Calculated properties

HSE06 on r2SCAN geometries predicts that an O atom (bonded to 1 In and 2 Ga at 1.83 to 2.20 Å) in low-density a-InGaZnO4 (ρ = 5.53 g/cm³) (defect-free, quenched sample 5) (remark: such values missed their lab check; a learned potential made the glass) has a ¹⁷O NMR quadrupolar coupling parameter C_Q of 6.11 MHz.

LAK on r2SCAN geometries gives an O atom (bonded to 3 In and 1 Ga at 1.95 to 2.25 Å) in amorphous In-Ga-Zn-O (In:Ga:Zn = 3:1:1) (defect-free, quenched sample 4) (remark: such values missed their lab check; a learned potential made the glass) a ¹⁷O NMR quadrupolar coupling parameter C_Q of 2.40 MHz.

DFT (r2SCAN) predicts that an O atom (bonded to 1 In and 3 Zn; to 2 In and 2 Zn without the defect; 2.48 Å from the defect) at interstitial H (charge -1; as a hydroxyl; nearest metals Zn at 2.4 Å, Zn at 2.5 Å, Zn at 2.6 Å, Zn at 2.6 Å and Zn at 2.7 Å) in amorphous In-Zn oxide (In:Zn = 1:3) (remark: such values missed their lab check; a learned potential made the glass; it may ionize in a larger cell; metals trap two of the electrons, and in HSE06 such forms are almost never as stable as charge +1) has a ¹⁷O NMR quadrupolar coupling parameter C_Q of 1.90 MHz and an electric field gradient asymmetry parameter of 0.53.

DFT (r2SCAN) predicts that an O atom (bonded to 1 In, 1 Ga and 1 Zn; 3.22 Å from the defect) at an O vacancy holding one H (charge -1; as H on metal; the missing O was bonded to 1 In, 1 Ga and 1 Zn; nearest metals Ga at 1.4 Å, In at 1.8 Å, Zn at 2.2 Å, In at 3.2 Å and Zn at 3.3 Å) in amorphous In-Ga-Zn-O (In:Ga:Zn = 4:2:3) (remark: such values missed their lab check; a learned potential made the glass; it may ionize in a larger cell; metals trap two of the electrons, and in HSE06 such forms are almost never as stable as charge +1) has a ¹⁷O NMR quadrupolar coupling parameter C_Q of 3.30 MHz and an electric field gradient asymmetry parameter of 0.04.

LAK on r2SCAN geometries gives an O atom (neighbours Ga at 1.80 Å (which has 4 O), Zn at 1.96 Å (4 O), In at 2.16 Å (6 O); H at 2.27 Å; 2.28 Å from the defect) at interstitial H (charge -1; as H on metal; nearest metals In at 1.8 Å, In at 2.0 Å, Ga at 2.8 Å, In at 3.1 Å and Zn at 3.2 Å) in amorphous In-Ga-Zn-O (In:Ga:Zn = 2:2:1) (remark: such values missed their lab check; a learned potential made the glass; usually not the lowest form at this charge) a ¹⁷O NMR quadrupolar coupling parameter C_Q of 5.51 MHz and an electric field gradient asymmetry parameter of 0.44.

HSE06 on r2SCAN geometries predicts that an O atom (bonded to 2 In and 2 Zn; 3.00 Å from the defect) at an O vacancy holding one H (charge -1; as H on metal; the missing O was bonded to 1 Ga and 2 Zn; nearest metals Zn at 2.0 Å, Zn at 2.0 Å, Ga at 2.1 Å, In at 2.6 Å and Ga at 3.3 Å) in amorphous In-Ga-Zn-O (In:Ga:Zn = 5:1:3) (remark: such values missed their lab check; a learned potential made the glass; metals trap two of the electrons, and in HSE06 such forms are almost never as stable as charge +1) has a ¹⁷O NMR quadrupolar coupling parameter C_Q of 2.61 MHz.

HSE06 on r2SCAN geometries gives an O atom (bonded to 1 Ga and 3 Zn; 3.02 Å from the defect) at an O vacancy (charge 0; the missing O was bonded to 4 Zn; nearest metals Zn at 1.6 Å, Zn at 1.7 Å, Zn at 1.8 Å, Zn at 1.9 Å and Zn at 2.7 Å) in amorphous In-Ga-Zn-O (In:Ga:Zn = 1:3:6) (remark: such values missed their lab check; a learned potential made the glass) a ¹⁷O NMR quadrupolar coupling parameter C_Q of 2.92 MHz.

LAK on r2SCAN geometries predicts that an O atom (bonded to 3 In and 1 Zn; 2.95 Å from the defect) at an O vacancy holding one H (charge +1; as H on metal; the missing O was bonded to 1 Ga and 2 Zn; nearest metals Zn at 1.7 Å, Zn at 1.8 Å, Ga at 2.6 Å, Zn at 3.1 Å and Ga at 3.2 Å) in amorphous In-Ga-Zn oxide (In:Ga:Zn = 1:1:2) (remark: such values missed their lab check; a learned potential made the glass) has a ¹⁷O NMR quadrupolar coupling parameter C_Q of 3.11 MHz.

DFT (r2SCAN) predicts that an O atom (bonded to 1 In, 1 Ga and 1 Zn; 2.87 Å from the defect) at interstitial H (charge +1; as a hydroxyl; nearest metals Zn at 2.3 Å, Zn at 2.5 Å, Zn at 2.5 Å, In at 2.6 Å and In at 2.7 Å) in amorphous In-Ga-Zn-O (In:Ga:Zn = 3:1:2) (remark: such values missed their lab check; a learned potential made the glass; the sign means little, as η is near 1) has a ¹⁷O NMR quadrupolar coupling parameter C_Q of -5.19 MHz and an electric field gradient asymmetry parameter of 0.91.